Calculated properties

Q: What does r²SCAN give for hexagonal VNb4S8 [#194]?
A: The average on-site force constant of Nb is 297 N/m, the average on-site force constant of V is 166 N/m and the average on-site force constant of S is 184 N/m.

Q: What does r2SCAN+U give for melilite-type MnBa2Si2O7?
A: The average on-site force constant of Ba is 104 N/m, the average on-site force constant of Mn is 173 N/m, the average on-site force constant of Si is 726 N/m and the average on-site force constant of O is 274 N/m.